Computed values

PBE run on cubic perovskite LaNiO₃, under an applied pressure of 3 GPa (remark: doubtful) finished: DOS near EF (about ±0.2 eV) = 0.295 states/eV per atom
PBE run on Nb₂C (P3̄m1), under an applied pressure of 12 GPa finished: DOS near EF (about ±0.2 eV) = 0.466 states/eV per atom, Fermi velocity averaged over the Fermi surface = 3.071 10⁵ m/s, ħω_p,ab = 3.302 eV, basal-plane ρλ = 18.48 10⁻¹⁶ Ω m²
r2SCAN run on MnTe (P6₃/mmc) finished: DOS near EF (about ±0.2 eV) = 0.942 states/eV per atom, Fermi velocity averaged over the Fermi surface = 3.040 10⁵ m/s, spin polarization near the Fermi level = -42.30 %, max. atomic spin moment ms = 3.149 μ_B [measured: MnTe (NiAs type, P63/mmc): ordered moment 5 μB (for Mn)]
PBEsol run on CoCu₃ (Pmmm), +1% (001) biaxial strain finished: DOS near EF (about ±0.2 eV) = 0.875 states/eV per atom, Fermi velocity averaged over the Fermi surface = 2.988 10⁵ m/s, spin polarization near the Fermi level = -63.47 %, max. atomic spin moment ms = 1.470 μ_B, elastic strain energy = 2.168 meV atom⁻¹, ⟨σ∥⟩ (tension positive) = 3.261 GPa
r2SCAN run on LaGa₂ (P6/mmm), +0.75% (0001) biaxial strain finished: DOS near EF (about ±0.2 eV) = 0.457 states/eV per atom, Fermi velocity averaged over the Fermi surface = 5.212 10⁵ m/s, elastic strain energy = 1.474 meV atom⁻¹, ⟨σ∥⟩ (tension positive) = 1.346 GPa
RPBE run on Hf₂TiNbN₄ (Pmmm), +2% biaxial strain parallel to (100), zero out-of-plane strain finished: DOS near EF (about ±0.2 eV) = 0.408 states/eV per atom
PW91 run on InCrCN (P4/mmm) finished: DOS near EF (about ±0.2 eV) = 0.503 states/eV per atom, Fermi velocity averaged over the Fermi surface = 3.789 10⁵ m/s, spin polarization near the Fermi level = 51.47 %, max. atomic spin moment ms = 2.691 μ_B
PBEsol run on LaRh3Ga2 (P6/mmm), +2% biaxial strain in the (0001) plane, other dimensions held (remark: doubtful: the k-mesh, or the interpolation on it, may be too coarse) finished: DOS near EF (about ±0.2 eV) = 0.586 states/eV per atom
r2SCAN run on Pd2SnGe (Pmn21), -2% uniaxial strain along [100] finished: DOS near EF (about ±0.2 eV) = 0.232 states/eV per atom, elastic strain energy = 1.341 meV atom⁻¹, σ (uniaxial, tension positive) = -1.054 GPa
PBEsol run on HfZrN2 (P4/mmm), +0.8% biaxial strain in the (001) plane finished: DOS near EF (about ±0.2 eV) = 0.311 states/eV per atom, Fermi velocity averaged over the Fermi surface = 10.04 10⁵ m/s, elastic strain energy = 2.757 meV atom⁻¹, ⟨σ∥⟩ (tension positive) = 4.963 GPa
PBE run on LuCo3P2 (P6/mmm) finished: DOS near EF (about ±0.2 eV) = 0.628 states/eV per atom, max. atomic spin moment ms = 0.100 μ_B
WC run on W₂TiSi₃ (Cm) finished: DOS near EF (about ±0.2 eV) = 0.379 states/eV per atom
PBE run on NiPd (P-6m2) finished: DOS near EF (about ±0.2 eV) = 2.037 states/eV per atom, spin polarization near the Fermi level = -83.85 %, max. atomic spin moment ms = 0.880 μ_B
PBEsol run on Au₄VO₄ (I4̄2m), +3% strain along the [001] axis, no transverse cell relaxation finished: DOS near EF (about ±0.2 eV) = 0.375 states/eV per atom, elastic strain energy = 4.739 meV atom⁻¹, σ (uniaxial, tension positive) = 3.710 GPa
rSCAN run on Pb₂ZrNbO₆ (P4mm) finished: DOS near EF (about ±0.2 eV) = 0.255 states/eV per atom
r2SCAN run on VSe₂, atomically thin sheet (remark: doubtful) finished: DOS near EF (about ±0.2 eV) = 0.443 states/eV per atom, max. atomic spin moment ms = 1.265 μ_B